Simulation summary

A (010)-oriented surface of Au6Ag2Ge (space group Cmmm, orthorhombic) (21.1 Å thick film) was studied in r2SCAN+SOC, where its electronic density of states near the Fermi level (within about 0.2 eV) equals 0.363 states/eV per atom.
Ni6TiSi3Ge (space group Amm2, orthorhombic) was studied in r2SCAN-L, where its electronic density of states near the Fermi level (within about 0.4 eV) equals 0.553 states/eV per atom.
When undoped Ag2In2SiSe6 (Cc) is measured, the optical gap is 1.72 eV (single crystal, 200 K). The point defect Ti_In (site 1 of 2) in Ag2In2SiSe6 (space group Cc, monoclinic) (substituted fraction x = 1/8) was studied in r2SCAN, where its theoretical widest band gap in the vicinity of the Fermi level equals 0.513 eV and its theoretical energy of the lowest unoccupied state relative to the highest occupied state equals 0.513 eV.
Within r2SCAN, the neutral point defect V_Al in Mn3AlB4 (space group Pmmm, orthorhombic) (supercell size: 32 atoms) (remark: doubtful: the cell may not be fully relaxed) is found to have a total spin moment m_s of the cell of 25.94 μ_B and a largest atomic spin magnetic moment of 2.312 μ_B.